First-principles data

Q: What does r²SCAN on HSE06 geometries give for silver on the gallium site in monoclinic IGZO (P2/m) (row-ordered Ga/Zn, charge state +1, S = 1/2, approximate Cs symmetry)?
A: The net unpaired spin on all silver atoms combined is 0.15 electrons, the net unpaired spin on all gallium atoms combined is -0.01 electrons, the net unpaired spin on all indium atoms combined is 0.00 electrons, the net unpaired spin on all oxygen atoms combined is 0.80 electrons and the net unpaired spin on all zinc atoms combined is 0.06 electrons.

Task: estimate the PBEsol on rescaled r²SCAN geometries result for a free-standing 1.49 nm thick (0001) film of Ru (P63/mmc) (7 atomic layers, 300 K, current along [1-100]) (remark: not checked against measurements).
Answer: ballistic electrical conductance per unit transverse length 30.5 G₀/nm, Sharvin conductance per unit cross section G_Sh/A 1.59 ×10¹⁵ S/m², ballistic conductance per area normalized to the bulk value 1.13 and conductivity relative to bulk at the same constant relaxation time 0.918

Q: What does RPBE on rescaled rev-vdW-DF2 geometries give for the (111) face of rhodium with one tantalum atom incorporated substitutionally in its first atomic layer (remark: the same calculation in rev-vdW-DF2 missed its lab check on pure metals)?
A: The E_sub (Ta replacing Rh, solid Ta and Rh as references) is -1.69 eV and the segregation energy relative to the equivalent site 4.3 Å below the surface (negative if this site is favored) is 0.38 eV.

Q: What does r²SCAN-D4//ωB97X-D3(BJ) give for the gas-phase dissociation VCp → V + Cp (remark: not checked against measurements; a ground state's spin is unsure)?
A: The energy required to break the bond at T = 0 K is 4.01 eV.

Task: estimate the PBE0-D3(BJ)//ωB97X-D3(BJ) result for the gas-phase dissociative ionization e⁻ + nPrCHO → CH3CH2CH2CO⁺ + H + 2 e⁻ (parent molecule: butanal).
Answer: 0 K thermochemical limit for the reaction 10.34 eV

Q: What does CCSD(T)//ωB97X-D3(BJ) give for the gas-phase ion-pair formation e⁻ + Ga(allyl)Me2 → Ga(allyl)Me⁺ + CH3⁻ + e⁻ (remark: not checked against measurements)?
A: The 0 K thermochemical limit for the reaction is 9.11 eV.

Q: What does r²SCAN give for polar orthorhombic HfO2 (space group Pca2₁) ((111) film, ε_xx = ε_yy = +3%, lowest unconstrained switching pathway found, 32 f.u. switched) (remark: not checked against measurements)?
A: The switching barrier E_b is 30.3 meV per formula unit.

Task: estimate the PBEsol ΔSCF on HSE06 geometries result for a Si atom (bonded to 1 H at 1.49 Å, 1 O at 1.64 Å and 2 Si at 2.33 Å; 1.2 Å into the Si from the interface) in a stack of SiO2 on Si(001) (remark: atoms' shifts narrowly missed their lab check; one small model of the interface; the frozen core made Si's shifts 12% too large in test molecules).
Answer: core-level shift (CLS) of Si 2p from its mean binding energy at interior sites of the silicon layer 0.87 eV, initial-state Si 2p CLS (vs. Si interior average) 0.25 eV and total minus initial-state Si 2p core-level shift (both relative to the mean line inside the Si) 0.62 eV

Task: estimate the RPBE + transition-state theory with r²SCAN vibrations result for Ni2Si (Pnma) (0.2 at.% excess Si) (remark: the same calculation in r2SCAN missed its lab check on diffusion in compounds; a lower path may exist).
Answer: E_a(D_f.u., ∥ a, 300 °C) for net transport of whole formula units, non-tracer 0.99 eV, lg(D_∥a/(cm²/s)) for net, non-tracer transport of complete formula units, T = 100 °C -20.8, lg(D_∥a/(cm²/s)) for net, non-tracer transport of complete formula units, T = 300 °C -15.5 and lg(D_∥a/(cm²/s)) for net, non-tracer transport of complete formula units, T = 400 °C -14.3

Q: What does rev-vdW-DF2 give for substitutional Ge at the Si site 1.4 Å below the Si-terminated (011) surface of MnP-type RhSi (b < a < c setting) (remark: this method missed its lab check on pure metals)?
A: The E_sub (Ge replacing Si, solid Ge and Si as references) is 0.59 eV and the segregation energy relative to the equivalent site 4.2 Å below the surface (negative if this site is favored) is -0.04 eV.

Task: estimate the rev-vdW-DF2//r²SCAN+rVV10 result for the reaction ZnCl* + F* → Zn vacancy + ZnFCl(g) at a top Zn atom (originally bonded to 5 F) on ZnF2 surface with (110) orientation (periodic surface cell, 1.65 nm² in area) (remark: not checked against measurements).
Answer: E_des of the etch product 2.76 eV

Q: What does optB88-vdW//rev-vdW-DF2 give for the reaction Al(CH3)I* → AlI* + CH3* on Al/Sc-terminated Al3Sc(111) (remark: the same calculation in rev-vdW-DF2 missed its lab check)?
A: The activation energy (E_a) relative to the adsorbed reactant state is 1.20 eV.

Task: estimate the B3LYP-D4/C-PCM with no outer waters result for [WO(HO2)(H2O2)(O2)(OH)](aq) (roughly pentagonal bipyramidal, singlet, ligand bound by 3 O and 2 OH, protonated at O and coordinated O ×2; ligand, in any protonation state: peroxide).
Answer: bond distance d(O–H) for the H with the most positive atomic charge 0.977 Å, zero-point vibrational energy (ZPVE) 180.2 kJ/mol and tungsten coordination number (CN) 7

Task: estimate the a collision-limit estimate on PBE0-D3(BJ) result for the gas-phase reaction SiH3F → SiH2F + H (remark: not checked against measurements).
Answer: upper-bound log10 k(p→∞) at 200 °C, with k in s⁻¹ -23.9, upper-bound log10 k(p→∞) at 300 °C, with k in s⁻¹ -16.7 and upper-bound log10 k(p→∞) at 400 °C, with k in s⁻¹ -11.6

Task: estimate the RPBE + defect scattering theory result for sulfur displaced off-center from the molybdenum lattice site in tetragonal molybdenum disilicide (I4/mmm) (remark: not checked against measurements; only the initial slope, as a whole at.% may add far less).
Answer: direction-averaged residual resistivity per atomic percent in the dilute limit 169 μΩ cm per at.%

Task: estimate the PBEsol ΔSCF on r²SCAN+rVV10 geometries result for an O atom (bonded to C and Si, and to Al of the surface) of intact adsorbed SiMe3(OMe) on amorphous Al2O3 with 7.2 OH per nm² (coverage 0.90 per nm²) (remark: its lab check passed, but had no case like this; one small patch, and a learned potential made the glass; the surface is metastable, as it has a lower form).
Answer: O 1s binding energy (referenced to the vacuum level of the adsorbate-free surface, calibrated to one measured line) 538.59 eV and binding energy offset of the oxygen 1s photoemission peak from the substrate's own peak 2.55 eV